Task: estimate the r2SCAN on HSE06 geometries result for a substitutional Re impurity at the Al site (Re_Al) in AlN (charge +3, spin 1/2, about Cs symmetry, nucleus: N with 1 Re at 1.88 Å and 3 Al at 1.99 to 2.01 Å, 1.88 Å from the atom with the most spin).
Answer: CQ(¹⁴N) -1.28 MHz and Voronoi spin population of the atom 0.079 electrons